Q: What does a dielectric-dependent hybrid+SOC give for Sr0.5Pb0.5SnO3/SrHfO3 on LaAl0.5Y0.5O3(001)?
A: The hole barrier from the first layer into the second is 0.923 eV, the calculated first layer's gap is 3.347 eV and the calculated second layer's gap is 6.319 eV.

Q: What does HSE06+SOC give for the Cd0.25Zn0.75O/Mg0.1875Zn0.8125O heterojunction, pseudomorphic on ZnO(0001) (remark: this method failed a lab check: barrier for holes)?
A: The hole barrier from the first layer into the second is 0.204 eV.